Calculated properties

Q: What does CCSD(T)//ωB97X-D3(BJ) give for the gas-phase dissociative electron attachment e⁻ + AsH(NH2) → AsH + NH2⁻ (remark: not checked against measurements)?
A: The thermochemical reaction threshold ΔE(0 K) is 1.96 eV.

Q: What does PBE0-D3(BJ)//ωB97X-D3(BJ) give for the gas-phase dissociative ionization e⁻ + Ti(NCO)(OMe)3 → Ti(NCO)(OMe)2⁺ + OCH3 + 2 e⁻ (remark: not checked against measurements)?
A: The thermochemical reaction threshold ΔE(0 K) is 11.07 eV.

Task: estimate the PBE0-D3(BJ)//ωB97X-D3(BJ) result for the gas-phase dissociative ionization e⁻ + ZrCp(OH)3 → ZrCp(OH)2 + OH⁺ + 2 e⁻ (remark: not checked against measurements).
Answer: thermochemical reaction threshold ΔE(0 K) 17.84 eV

Q: What does B2GP-PLYP-D3(BJ)//ωB97X-D3(BJ) give for the gas-phase dissociative ionization e⁻ + CuCp(OH2) → CuCp + H2O⁺ + 2 e⁻ (remark: not checked against measurements)?
A: The thermochemical reaction threshold ΔE(0 K) is 13.35 eV.

Q: What does r²SCAN-D4//ωB97X-D3(BJ) give for the dissociation of an isolated AsO2H molecule into AsO2 and H⁻ upon capture of a free electron (remark: not checked against measurements)?
A: The thermochemical reaction threshold ΔE(0 K) is 1.61 eV.

Task: estimate the B2GP-PLYP-D3(BJ)//ωB97X-D3(BJ) result for the reaction (CF3)2CHOH(g) + e⁻ → CF3CH(O)CF3⁺(g, rearranged) + H⁻(g) + e⁻ (parent molecule: hexafluoroisopropanol) (remark: not checked against measurements).
Answer: thermochemical reaction threshold ΔE(0 K) 12.23 eV

Task: estimate the ωB97M-V//ωB97X-D3(BJ) result for the gas-phase dissociative ionization e⁻ + IrCl2Br → IrClBr + Cl⁺ + 2 e⁻ (remark: not checked against measurements).
Answer: thermochemical reaction threshold ΔE(0 K) 15.40 eV

Q: What does r²SCAN-D4//ωB97X-D3(BJ) give for electron-impact ion-pair formation from gas-phase NbF2Cl2 giving NbF2Cl⁺ and Cl⁻ (remark: not checked against measurements)?
A: The thermochemical reaction threshold ΔE(0 K) is 8.84 eV.